## AgLaPd2Al2 [P-3m1]
optB88-vdW results
density of states within about 0.4 eV of the Fermi level: 0.571 states/eV per atom

## wurtzite GaAs [P63mc]
GFN1-xTB (tight binding) results
shear modulus (Hill average): 28.91 GPa
Young's modulus (Hill average): 73.67 GPa
elastic constant C11: 96.62 GPa
elastic constant C12: 36.66 GPa
elastic constant C13: 26.48 GPa
elastic constant C33: 117.3 GPa
expt.: GaAs (F-43m): Young's modulus 117 GPa; GaAs (zincblende, F-43m): shear modulus 48.8 GPa (isotropic polycrystal average)

## Zr4In2AlGa [Cmmm], 2 + 2 superlattice
DFT (PBEsol) results
formation energy: -0.42 eV per atom

## hcp In [P63/mmc]
DFT (r2SCAN) results
density: 7.185 g/cm³
mean distance from In to its 12 nearest neighbours: 3.349 Å
expt.: In (distorted fcc, I4/mmm): density 7.3 g/cm³

## MgCoNiIn [#216]
hybrid DFT (HSE06) results
remark: doubtful: it includes the strain energy of another functional's geometry
formation energy: -0.18 eV per atom

## ordered Zn0.5Cd0.5Se [#156], superlattice period 3 + 3
hybrid DFT (HSE06) results
volume: 26.0 Å³ per atom

## MgZnC [P4/mmm], 2 + 2 superlattice
HSE06+BSE results
median energy of the optical transitions: 4.198 eV

## ordered Si0.5Ge0.5S2 [#82], superlattice period 1 + 1
DFT (PBEsol) results
volume: 22.5 Å³ per atom

## Mg2Rh2Ga3 [#12]
DFT (r2SCAN) results
calculated band gap: 0.00 eV

## TiNbC [#156], superlattice period 1 + 1
DFT (r2SCAN) results
formation energy: -0.67 eV per atom

## rock-salt YN [#225]
MS-B86bl results
calculated band gap: 0.43 eV
expt.: band gap 1.5 eV

## MgAs2 [I4122]
hybrid DFT (HSE06) results
lattice constant a: 7.924 Å
lattice constant c: 4.592 Å
density: 4.012 g/cm³
mean distance to the nearest neighbour: 2.520 Å
mean distance from As to its 4 nearest neighbours: 2.556 Å